Calculated properties

TiFe₂BiLa₂Ca₂RbO₁₂ in P1̄
functional: r2SCAN
ρ: 5.66 g/cm3
decomposition energy ΔE_d (compound minus competing phases): 27 meV per atom
cohesive energy E_c: 5.72 eV atom⁻¹

UPrP₂ in P4/mmm
functional: r2SCAN
ρ: 7.33 g/cm3
decomposition energy ΔE_d (compound minus competing phases): 40 meV per atom
DOS at E_F: 0.41 per eV per atom

Sr₂C₁₃O₂ in P321
functional: r2SCAN+rVV10
ρ: 2.93 g/cm3
decomposition energy ΔE_d (compound minus competing phases): 102 meV per atom
cohesive energy E_c: 7.07 eV atom⁻¹
DOS at E_F: 0.06 per eV per atom

Zn3(AsO4)2 in R3
functional: r2SCAN
ρ: 4.33 g/cm3
decomposition energy ΔE_d (compound minus competing phases): 30 meV per atom
cohesive energy E_c: 4.03 eV atom⁻¹
measured: Zn3(AsO4)2 (phase not stated): density = 4.913 g/cm³ (288 K)

Sn₃Zr₃Mg₂N in P6₃/mcm
functional: r2SCAN
ρ: 6.54 g/cm3
decomposition energy ΔE_d (compound minus competing phases): 88 meV per atom
cohesive energy E_c: 4.57 eV atom⁻¹
DOS at E_F: 0.51 per eV per atom

ordered Mg₀.₅Zn₀.₅O in Cmmm
functional: r2SCAN+rVV10
ρ: 4.13 g/cm3
decomposition energy ΔE_d (compound minus competing phases): 100 meV per atom
cohesive energy E_c: 4.54 eV atom⁻¹

dibismuth tritelluride in R3̄m
functional: r2SCAN+rVV10
ρ: 6.98 g/cm3
decomposition energy ΔE_d (compound minus competing phases): 28 meV per atom
cohesive energy E_c: 2.76 eV atom⁻¹
measured: density = 7.7 g/cm³ (rhombohedral, 293 K), cohesive energy = 2.34 eV per atom (heats of formation)

CrTi23O48 in P1
functional: r2SCAN
ρ: 3.74 g/cm3
decomposition energy ΔE_d (compound minus competing phases): 12 meV per atom
cohesive energy E_c: 6.71 eV atom⁻¹

NASICON Zr₂Na₄Si₃O₁₂
functional: r2SCAN
ρ: 3.39 g/cm3
decomposition energy ΔE_d (compound minus competing phases): 2 meV per atom
cohesive energy E_c: 6.02 eV atom⁻¹

Sc₂GdRb₃O₆ in I4̄2d
functional: r2SCAN
ρ: 4.12 g/cm3
decomposition energy ΔE_d (compound minus competing phases): 71 meV per atom
cohesive energy E_c: 5.45 eV atom⁻¹

Ti3Ag2B4 in P-3m1
functional: r2SCAN
ρ: 6.40 g/cm3
decomposition energy ΔE_d (compound minus competing phases): 60 meV per atom
cohesive energy E_c: 5.66 eV atom⁻¹
DOS at E_F: 0.39 per eV per atom

RhIrP in F-43m
functional: r2SCAN
ρ: 12.84 g/cm3
decomposition energy ΔE_d (compound minus competing phases): -5 meV per atom
cohesive energy E_c: 5.96 eV atom⁻¹
DOS at E_F: 0.27 per eV per atom

Y₁₂O₁₂C₄N₈TeSe in P2/m
functional: r2SCANh
ρ: 4.74 g/cm3
decomposition energy ΔE_d (compound minus competing phases): 25 meV per atom

WTa₃SiB₄ in Pmmn
functional: r2SCAN
ρ: 13.22 g/cm3
decomposition energy ΔE_d (compound minus competing phases): 74 meV per atom
cohesive energy E_c: 7.45 eV atom⁻¹
DOS at E_F: 0.21 per eV per atom

Cr₃Fe₂O₁₂ in R3̄
functional: r2SCAN+U+rVV10
ρ: 3.09 g/cm3
decomposition energy ΔE_d (compound minus competing phases): 21 meV per atom

Nb₅Ta₆Au₃CaO₃₀ in R3
functional: r2SCAN
ρ: 7.92 g/cm3
decomposition energy ΔE_d (compound minus competing phases): 50 meV per atom
cohesive energy E_c: 6.65 eV atom⁻¹

SnGa₃ZnNi₃ in R3̄m
functional: r2SCAN
ρ: 7.92 g/cm3
decomposition energy ΔE_d (compound minus competing phases): 50 meV per atom
cohesive energy E_c: 3.69 eV atom⁻¹
DOS at E_F: 0.36 per eV per atom

Au₉Pt₂PdTa₈Ti₁₂C₁₆ in P3̄m1
functional: r2SCAN
ρ: 12.02 g/cm3
cohesive energy E_c: 6.73 eV atom⁻¹
DOS at E_F: 0.40 per eV per atom

ZnK₂Te₂ in P4₂/mcm
functional: r2SCAN+rVV10
ρ: 3.84 g/cm3
cohesive energy E_c: 2.70 eV atom⁻¹

LiZnInS3 in R3m
functional: r2SCAN
ρ: 4.08 g/cm3
cohesive energy E_c: 3.41 eV atom⁻¹

Sn₃SrF₁₂ in P1̄
functional: r2SCAN
ρ: 3.98 g/cm3
cohesive energy E_c: 4.34 eV atom⁻¹

Sc5Pt26Te10 in P2/m
functional: r2SCAN
ρ: 11.93 g/cm3
decomposition energy ΔE_d (compound minus competing phases): 44 meV per atom
cohesive energy E_c: 5.35 eV atom⁻¹
DOS at E_F: 0.41 per eV per atom

Nb₃TaLi₄O₁₂ in R3
functional: r2SCAN
ρ: 5.34 g/cm3
decomposition energy ΔE_d (compound minus competing phases): 1 meV per atom
cohesive energy E_c: 6.22 eV atom⁻¹

Al₁₂Nb in Im3̄
functional: r2SCAN
ρ: 3.12 g/cm3
decomposition energy ΔE_d (compound minus competing phases): 84 meV per atom
cohesive energy E_c: 3.87 eV atom⁻¹
DOS at E_F: 0.53 per eV per atom

Be2TeSe in I-42d
functional: r2SCAN
ρ: 4.71 g/cm3
decomposition energy ΔE_d (compound minus competing phases): 28 meV per atom
cohesive energy E_c: 3.77 eV atom⁻¹

ScVO4 in Cmcm
functional: r2SCAN+rVV10
ρ: 3.46 g/cm3
decomposition energy ΔE_d (compound minus competing phases): 25 meV per atom
cohesive energy E_c: 6.57 eV atom⁻¹
measured: ScVO4 (I41/amd): density = 3600 kg/m³

ordered Ba₀.₅Sr₀.₅O in R3̄m
functional: r2SCAN
ρ: 5.57 g/cm3
decomposition energy ΔE_d (compound minus competing phases): 23 meV per atom
cohesive energy E_c: 5.22 eV atom⁻¹

copper(II) metavanadate in P1̄
functional: r2SCAN+U
ρ: 3.92 g/cm3
decomposition energy ΔE_d (compound minus competing phases): -6 meV per atom

Ca4GeTeSeS3 in P4/nmm
functional: r2SCAN+rVV10
ρ: 3.66 g/cm3
cohesive energy E_c: 4.66 eV atom⁻¹

Y₃Ba₄NaH₆O₆ in P2₁/c
functional: r2SCAN
ρ: 4.59 g/cm3
decomposition energy ΔE_d (compound minus competing phases): 52 meV per atom
cohesive energy E_c: 4.73 eV atom⁻¹

K4IrCuSn9 in P4/nmm
functional: r2SCAN+rVV10
ρ: 4.64 g/cm3
decomposition energy ΔE_d (compound minus competing phases): 110 meV per atom
cohesive energy E_c: 3.27 eV atom⁻¹

AgNdCl₄ in I4₁/a
functional: r2SCAN+rVV10
ρ: 4.29 g/cm3
decomposition energy ΔE_d (compound minus competing phases): 39 meV per atom